Calculated properties

the gas-phase dissociative electron attachment e⁻ + MoClBr3 → MoClBr2⁻ + Br / r²SCAN-D4//ωB97X-D3(BJ) (remark: not checked against measurements) / 0 K thermochemical threshold energy 0.66 eV
e + HfCl2(NH2)2 → Cl + HfCl(NH2)2+ + 2e (dissociative ionization, gas phase) / B2GP-PLYP-D3(BJ)//ωB97X-D3(BJ) (remark: not checked against measurements) / 0 K thermochemical threshold energy 11.83 eV
e + TiClBr → Br + TiCl+ + 2e (dissociative ionization, gas phase) / CCSD(T)//ωB97X-D3(BJ) (remark: not checked against measurements) / 0 K thermochemical threshold energy 11.50 eV
electron-induced dipolar dissociation of gaseous Co(OH)2 into Co(OH)⁺ and OH⁻ / ωB97M-V//ωB97X-D3(BJ) (remark: not checked against measurements) / 0 K thermochemical threshold energy 10.59 eV
dissociative electron attachment to gas-phase CFClBr2 yielding F⁻ and CClBr2 / PBE0-D3(BJ)//ωB97X-D3(BJ) (remark: not checked against measurements) / 0 K thermochemical threshold energy 1.07 eV
the gas-phase dissociative electron attachment e⁻ + AlH(OH) → AlH⁻ + OH / ωB97M-V//ωB97X-D3(BJ) (remark: not checked against measurements) / 0 K thermochemical threshold energy 3.81 eV
gas-phase reaction e + AlCl2Br → AlClBr + Cl⁺ + 2e / PBE0-D3(BJ)//ωB97X-D3(BJ) (remark: not checked against measurements) / 0 K thermochemical threshold energy 17.75 eV
gas-phase dissociative ionization e⁻ + SbH2(tBu) → SbH(tBu)⁺ (rearranged) + H + 2 e⁻ / CCSD(T)//ωB97X-D3(BJ) (remark: not checked against measurements) / 0 K thermochemical threshold energy 10.38 eV
polar dissociation of an isolated MoBr2(CO)3 molecule to MoBr(CO)3⁺ and Br⁻ by electron impact / PBE0-D3(BJ)//ωB97X-D3(BJ) (remark: not checked against measurements; a ground state's spin is unsure) / 0 K thermochemical threshold energy 7.68 eV
gas-phase ion-pair formation e⁻ + ZrCl3(NMe2) → ZrCl2(NMe2)⁺ + Cl⁻ + e⁻ / r²SCAN-D4//ωB97X-D3(BJ) (remark: not checked against measurements) / 0 K thermochemical threshold energy 8.22 eV
dissociative electron capture by gaseous MoSF to give MoF⁻ and atomic sulfur / ωB97M-V//ωB97X-D3(BJ) (remark: not checked against measurements; a ground state's spin is unsure) / 0 K thermochemical threshold energy 3.56 eV
the gas-phase dissociative ionization e⁻ + MoH2Cl4 → MoH2Cl3⁺ (rearranged) + Cl + 2 e⁻ / PBE0-D3(BJ)//ωB97X-D3(BJ) (remark: not checked against measurements; the neutral has a lower form) / 0 K thermochemical threshold energy 10.27 eV